Computed values

1. otherwise clean GaAs(001)-c(4×4)α, reaction H* → H(g) (desorption of a radical) at a surface Ga atom, a neighbouring As bears nothing, the dimer is the middle one of its block, 1.28 nm² cell: r2SCAN+rVV10 (remark: not checked against measurements) desorption energy 2.17 eV
2. H-covered GaN(0001), reaction H* → H(g) (desorption of a radical) at a surface Ga atom, H on three top atoms in four, 1.05 nm² cell: r2SCAN+rVV10 (remark: not checked against measurements) desorption energy 3.57 eV
3. H-covered (000-1) surface of 4H-SiC, reaction H* → H(g) (desorption of a radical) at a surface C atom, surface cell area 0.98 nm²: ωB97M-V//r2SCAN+rVV10 (remark: not checked against measurements) desorption energy 4.67 eV